DFT results

Ca2LaRuO6 (Pc) by r²SCAN and HSE06 => static relative permittivity 21.2
SrZr(PO$_4$)$_2$ (#2), n-type carriers by HSE06 with spin–orbit coupling (remark: The electrons are so heavy that they may hop rather than move in bands, which the calculation assumes) => maximum PF/τ at 300 K 7.0 ×10¹⁰ W/(m K² s), maximum PF/τ at 600 K 10 ×10¹⁰ W/(m K² s), maximum PF/τ at 900 K 9.8 ×10¹⁰ W/(m K² s)
anti-Ruddlesden–Popper Ca$_4$Bi$_2$O, n-type carriers by r²SCAN with spin–orbit coupling (remark: The undoped crystal's own electrons and holes change the coefficient by 10 μV/K or more up to 10¹⁸ per cm³ at 900 K, and the second set's often at heavier doping and lower temperature too. Those values hang on the gap, and on giving electrons and holes the same relaxation time. r2SCAN usually makes a gap too narrow. HSE06 gives these bands a gap of 0.87 eV) => Seebeck coefficient at 300 K and a carrier concentration of 1e+18 cm⁻³ -341 μV/K, Seebeck coefficient at 300 K and a carrier concentration of 1e+19 cm⁻³ -160 μV/K, Seebeck coefficient at 300 K and a carrier concentration of 1e+20 cm⁻³ -53 μV/K
BaVO3Cl (Pnma) by r2SCAN meta-GGA => conduction-band Fröhlich electron–phonon coupling constant 5.76, Fröhlich α (holes) 6.98, average LO phonon energy 48 meV